DFT results

Calculations on an O atom (bonded to 2 In, 1 Ga and 1 Zn; 3.68 Å from the defect) at interstitial H (charge -1; as H on metal; nearest metals Zn at 1.7 Å, Zn at 1.7 Å, Zn at 2.6 Å, Zn at 2.8 Å and Zn at 3.3 Å) in non-crystalline InGaZnO4 with r²SCAN (remark: not checked against measurements; a learned potential made the glass; usually not the lowest form at this charge; includes a lasting rearrangement of the glass; without the cell's charged background, about 0.2 eV higher per unit of positive charge; with the core hole its sign may differ) yield an initial-state O 1s core-level shift (CLS) from the mean O binding energy in the defect-free film of 0.39 eV and a change in the atom's initial-state O 1s binding energy on introducing the defect of 0.08 eV.